Calculated properties

formula  symmetry  case  functional  remark  result
K1 Nb3 O9 Rb2  P3m1, no. 156  -  DFT-LDA  doubtful  harmonic average of the effective mass of holes over crystal directions 1.706 mₑ
Ga$_2$ZnSe$_3$Te  C2  -  SCAN  -  harmonic average of the effective mass of holes over crystal directions 0.318 mₑ
SnO  Pca21  sheet, 2 layers  vdW-DF  -  harmonic average of the effective mass of holes over crystal directions 3.500 mₑ
SnLi$_2$K$_2$Te$_4$  Fmm2  -  MVS  -  harmonic average of the effective mass of holes over crystal directions 0.692 mₑ
HfInAgS$_3$  Cmcm  -  DFT (PBEsol)  -  harmonic average of the effective mass of holes over crystal directions 0.398 mₑ; shear modulus (VRH average) 25.18 GPa; polycrystalline Young's modulus (Hill) 65.52 GPa; VRH Poisson's ratio 0.301; speed of sound (longitudinal, polycrystalline) 3.791 km/s
PbBiPO5  P-1  -  DFT (r2SCAN)  -  harmonic average of the effective mass of holes over crystal directions 2.190 mₑ
MgPb4S4Se  Imm2  -  mBEEF  -  harmonic average of the effective mass of holes over crystal directions 0.233 mₑ
LaMgNS  Pmc2$_1$  -  DFT (r2SCAN)  -  harmonic average of the effective mass of holes over crystal directions 1.454 mₑ
CdAg$_2$GeTe$_2$S$_2$  C2  -  DFT (r2SCAN)  doubtful  harmonic average of the effective mass of holes over crystal directions 0.270 mₑ
In6Al3GaP10  Pm  -  DFT (r2SCAN)  -  harmonic average of the effective mass of holes over crystal directions 0.258 mₑ; formation energy referenced to the R3m phases of In$_3$Al$_2$P$_5$ and In$_3$Ga$_2$P$_5$ 0.282 meV/atom
LiH3S2  C2/m  -  HSE06+D3  -  harmonic average of the effective mass of holes over crystal directions 1.366 mₑ
Cd3ZnS3Se  Cm  -  DFT (r2SCAN)  -  harmonic average of the effective mass of holes over crystal directions 0.406 mₑ
BiSbSeTe2  R-3m  sheet, 3 layers  rVV10  doubtful: the gap is so narrow that the bands may be inverted  harmonic average of the effective mass of holes over crystal directions 0.299 mₑ
MnSrF$_6$  R$\bar{3}$m  -  PBEsol+U  -  harmonic average of the effective mass of holes over crystal directions 2.867 mₑ; shear modulus (VRH average) 26.75 GPa; polycrystalline Young's modulus (Hill) 70.82 GPa; elastic modulus C$_{11}$ 93.01 GPa; elastic modulus C$_{12}$ 54.49 GPa; elastic modulus C$_{13}$ 40.06 GPa
Al5P2Sb3  Imm2  -  DFT (r2SCAN)  -  harmonic average of the effective mass of holes over crystal directions 0.321 mₑ
Bi$_3$AgO$_4$Br$_2$  Amm2  -  vdW-DF2  doubtful  harmonic average of the effective mass of holes over crystal directions 3.637 mₑ